Computed values

Calculations on N substituting for O (6-fold site) in orthorhombic La2CoO4 (space group Cmce) (1 in 16) with DFT-PBEsol (remark: doubtful) yield a net spin magnetisation per cell of 7.065 μ_B.